Mg_Hf-Hᵢ in monoclinic HfO₂ (P2₁/c) (overall spin moment 0 μB when the defect charge is +1, 1 μB when it is 0) was studied in r2SCAN (remark: one charge is never the lowest (negative U); such energies were too low in their lab check), where its vertical emission energy if radiative (electron capture at charge +1) equals 0.24 eV.

Within HISS, As_Al in sapphire (Al₂O₃) (overall spin moment 1 μB when the defect charge is +1, 0 μB when it is 0) (remark: one charge is never the lowest (negative U); such values missed their lab check) is found to have a vertical emission energy if radiative (electron capture at charge +1) of 3.61 eV, a vertical photoionization energy (electron release from charge 0) of 6.93 eV, a vertical emission energy if radiative (hole capture at charge 0) of 2.52 eV and a vertical photoionization energy (hole release from charge +1) of 5.83 eV.

A vanadium-for-titanium substitution in anatase (TiO₂) (overall spin moment 0 μB when the defect charge is +1, 1 μB when it is 0) was studied in HSE06 (remark: such energies were too low in their lab check), where its vertical emission energy if radiative (electron capture at charge +1) equals 0.45 eV and its vertical photoionization energy (electron release from charge 0) equals 2.54 eV.

Within HSE06, C_O-Hᵢ in ordered Hf₀.₅Zr₀.₅O₂ (Pc) (2Hf+1Zr-coordinated O site (mean 2.11 Å), net spin polarization 1 μB in the +2 charge state and 0 μB in the +1 charge state, +1 state taken in its metastable configuration) (remark: it has rearranged away from the named sites; one charge is never the lowest (negative U); the host also self-traps holes; such energies were too low in their lab check) is found to have a vertical emission energy if radiative (hole capture at charge +1) of 1.27 eV and a vertical photoionization energy (hole release from charge +2) of 3.48 eV.

Si_Al-V_Al in AlN (overall spin moment 3 μB when the defect charge is +1, 2 μB when it is 0) was studied in HISS (remark: the spin is unsure; such values missed their lab check), where its vertical emission energy if radiative (electron capture at charge +1) equals 3.96 eV, its vertical photoionization energy (electron release from charge 0) equals 5.59 eV, its vertical emission energy if radiative (hole capture at charge 0) equals 1.03 eV and its vertical photoionization energy (hole release from charge +1) equals 2.66 eV.

Within r2SCAN, Nᵢ in 3C-SiC (overall spin moment 0 μB when the defect charge is +1, 1 μB when it is 0) (remark: the spin is unsure; a lower electronic state was found; such energies were too low in their lab check) is found to have a vertical emission energy if radiative (electron capture at charge +1) of 0.58 eV, a vertical photoionization energy (electron release from charge 0) of 1.38 eV, a vertical emission energy if radiative (hole capture at charge 0) of 0.34 eV and a vertical photoionization energy (hole release from charge +1) of 1.15 eV.

As on B's site in cubic BAs (F-43m) (net spin 1 μB at charge +1 and 0 μB at charge 0) was studied in HISS (remark: such values missed their lab check), where its vertical emission energy if radiative (electron capture at charge +1) equals 0.48 eV, its vertical photoionization energy (electron release from charge 0) equals 0.60 eV, its vertical emission energy if radiative (hole capture at charge 0) equals 1.55 eV and its vertical photoionization energy (hole release from charge +1) equals 1.67 eV.

Cu on Zr's site in monoclinic ZrO2 (P21/c) (net spin 0 μB at charge -1 and 1 μB at charge -2) was studied in DD-r2SCAN (remark: the spin is unsure; such values missed their lab check), where its vertical emission energy if radiative (electron capture at charge -1) equals 3.15 eV and its vertical photoionization energy (electron release from charge -2) equals 5.47 eV.